First-principles data

We ran B3LYP-D4/C-PCM with 12 explicit outer waters on the aqueous [MoF(OH)5]²⁻ ion (geometry: octahedral, multiplicity: 3) and found that its average bond distance r(Mo–F) is 2.048 Å, its mean bond length ⟨Mo–OH⟩ is 2.036 Å, its number of H-bonds donated by the solute to the outer waters is 5 and its number of hydrogen bonds accepted from outer-sphere water molecules is 9.

We ran ωB97M-V//ωB97X-D3(BJ) on the gas-phase dissociation WMe6⁻ → WMe5 + CH3⁻ (remark: not checked against measurements) and found that its fragmentation energy at 0 K is 3.12 eV.

We ran rev-vdW-DF2//r²SCAN+rVV10 on the reaction Sn* + 4 F* + HCOOH(g) → Sn vacancy + SnF3(HCOO)(g) + HF(g) at a top Sn atom (originally bonded to 6 F) on SnF4(001) (1.65 nm² cell) (remark: r2SCAN+rVV10 missed its lab check on which materials etch) and found that its overall reaction energy, normalised to the number of atoms removed is 3.10 eV.

We ran CCSD(T)//ωB97X-D3(BJ) on the gas-phase dissociative ionization e⁻ + PtMe2 → PtMe + CH3⁺ + 2 e⁻ (remark: not checked against measurements; includes a large, rough spin-orbit shift) and found that its 0 K thermochemical limit for the reaction is 12.59 eV.

We ran DFT (r2SCAN) on Hg on Si's site in β-Si3N4 [P63/m] (in its lowest form at each charge) (remark: not checked against measurements) and found that its relaxation volume ΔV_rel of the -1 charge state, Fermi energy at the valence band edge is 15.8 Å³ and its relaxation volume (charge state -1, electron reservoir at the CBM) is 13.5 Å³.

When Li substituting for Hf (Li(Hf)) in baddeleyite-type hafnium dioxide (spin magnetic moments of 2 and 1 μB in charge states +1 and 0, respectively) is calculated with DD-r²SCAN (remark: the same atoms are lower as another defect; the host also self-traps holes; from an extrapolated curve; such barriers missed their lab check, and real ones can be far lower), the classical barrier for hole capture at charge state 0 (configuration-coordinate diagram) is 0.02 eV and the Marcus activation energy for hole capture by the defect in charge state 0 is 0.02 eV.

We ran transition-state theory on rev-vdW-DF2//r²SCAN+rVV10 on the reaction O-H* + Zr(NMe2)4 → O-Zr(NMe2)3* + HNMe2 (Zr(NMe2)4 = tetrakis(dimethylamido)zirconium) at a full inhibitor layer of acetic acid (bound by AcOH + OH* → C2H3O2* + H2O; 3.4 per nm²) on amorphous SiO2 film surface with an areal OH density of 4.1/nm² (surface cell area 1.45 nm², p = 10 Pa) (remark: not checked against measurements; from a constrained structure, not a true saddle; one patch of a glass that a learned potential made; the slab has a lower form; with estimated vibrations) and found that its log10 of the net rate per site in s⁻¹ at 150 °C, for this reaction in the absence of competing ones is -8.9, its log10 of the net rate per site in s⁻¹ at 250 °C, for this reaction in the absence of competing ones is -8.3 and its log10 of the net rate per site in s⁻¹ at 350 °C, for this reaction in the absence of competing ones is -7.7.

We ran DFT (r2SCAN) on Ti migration by the interstitial mechanism in wurtzite GaN [P63mc] (path: the lowest for long-range travel within one plane, charge +2) (remark: a change of spin could lower the barrier; the supercell may bias an open shell's anisotropy; not checked against measurements) and found that its ΔP_min, lowest principal value of the transition-state elastic dipole tensor less the orientational average of the ground-state one (P > 0 for expansion) is -0.3 eV, its second-largest eigenvalue of the migration dipole tensor P_sad − ⟨P_gs⟩, ground state averaged over its orientations, positive sign for dilation is 8.1 eV and its highest principal value of the activation elastic dipole tensor (saddle point minus orientation-averaged ground state, positive for expansion) is 16.6 eV.

When wurtzite GaN with 4.17% Er on the cation sublattice (σ = 0, single SQS configuration, Ga46Er2N48) is calculated with DFT-LDA (remark: not checked against measurements), the basal-plane static dielectric constant at fixed strain is 9.94 and the c-axis static dielectric constant, strain-clamped is 11.03.

When charge-compensated Be-doped HfO2, space group Pbcn (No. 60), 6.25% cation-site doping, 3.12% of O sites vacant (σ = 0, single SQS configuration, Hf30Be2O62) is calculated with DFT (PBEsol) (remark: not checked against measurements), the energy difference from the polar Pca2_1 phase, E − E(Pca2_1) is 62.1 meV per formula unit.

We ran harmonic transition-state theory on rev-vdW-DF2 on the reaction of adsorbed MoCl5 with adsorbed Si to form adsorbed MoCl4 and adsorbed SiCl on the Si-terminated (110) facet of Mo5Si3 (remark: this method missed its lab check on barriers; a bond is so stretched that an adsorbate may be little more than its pieces; further bonds break past the saddle) and found that its log10 of the reverse rate constant in s⁻¹ at 300 °C, per site at unit coverages is -6.1.

When a Zn atom (with a share of the trapped electrons; neighbours O at 1.86, 1.87 and 1.95 Å; nearest metal Zn at 3.09 Å; 2.55 Å from the defect) at an O vacancy (charge 0; the missing O was bonded to 1 In and 3 Zn; nearest metals In at 1.3 Å, Zn at 1.7 Å, Zn at 2.4 Å, Zn at 2.6 Å and Zn at 3.5 Å) in In-Zn-O in the amorphous phase (In:Zn at. ratio 1:2) is calculated with DFT (r2SCAN) (remark: such values missed their lab check; a learned potential made the glass), the ⁶⁷Zn quadrupolar coupling constant C_Q is 54.8 MHz and the electric field gradient asymmetry parameter is 0.26.

When gaseous Zn(vinyl)2 (name: divinylzinc) is calculated with PBE0-D3(BJ)//ωB97X-D3(BJ) (remark: not checked against measurements), the IE_v is 9.27 eV and the adiabatic IP is 8.82 eV.

When gaseous RuOI (name: iodooxoruthenium) is calculated with r²SCAN-D4//ωB97X-D3(BJ) (remark: not checked against measurements; an electronic state is unsure; probably a little low, as the bonds to iodine come out too short), the anion VDE is 2.84 eV.

We ran DFT (r2SCAN) on an O atom (bonded to 2 In and 1 Ga; 3.20 Å from the defect) at an O vacancy (charge +2; the missing O was bonded to 3 In; nearest metals In at 2.3 Å, In at 2.4 Å, In at 2.5 Å, In at 2.8 Å and Ga at 3.7 Å) in In-Ga-O in the amorphous phase (In:Ga at. ratio 3:1) (remark: not checked against measurements; a learned potential made the glass; without the cell's charged background, about 0.2 eV higher per unit of positive charge; with the core hole its sign may differ) and found that its initial-state O 1s core-level binding energy shift relative to the O average in the defect-free film is 0.26 eV and its initial-state O 1s core-level shift (CLS) from the same atom's binding energy in the pristine structure is -0.03 eV.

We ran r²SCAN+rVV10 on the reaction Si2Cl6 → SiCl3* + SiCl3* on bare TiN(100) (1.16 nm² cell) (remark: not checked against measurements) and found that its adsorbed-product state energy with respect to the isolated reactants (with annealing of the surface) is -3.18 eV.